According to r2SCAN+rVV10 on r2SCAN geometries, cleavage along a (111) plane doped with Rh at Al sites in aluminum (Al) [Fm$\bar{3}$m] (3.63 Rh per nm² or 1 per 4 primitive cells of the plane, neutral cell, cut between atomic planes 2.30 Å apart) (remark: not checked against measurements) has a W$_{sep}$(with Rh) − W$_{sep}$(pure) per Rh atom for rigid cleavage of 0.42 eV, a maximum traction under rigid separation (estimated at the r2SCAN peak-traction opening) of 16.1 GPa and a relative change in maximum cleavage stress with respect to the pristine crystal, estimated at the separation where the r²SCAN traction peaks of 15.0 %.

At the r2SCAN+rVV10 on r2SCAN geometries level, cleavage along a (111) plane doped with Rh at Cu sites in copper (Cu) [Fm$\bar{3}$m] (4.52 Rh per nm² or 1 per 4 primitive cells of the plane, neutral cell, cut between atomic planes 2.06 Å apart) (remark: not checked against measurements) shows a W$_{sep}$(with Rh) − W$_{sep}$(pure) per Rh atom for rigid cleavage of 0.20 eV, a maximum traction under rigid separation (estimated at the r2SCAN peak-traction opening) of 25.8 GPa and a relative change in maximum cleavage stress with respect to the pristine crystal, estimated at the separation where the r²SCAN traction peaks of 7.4 %.